Crystal & Space group & Theory & Theoretical least direct gap [eV] \\
\hline
Sr5Mn4O10(CO3) & Pm, #6 & HSE06 hybrid DFT & 3.35 \\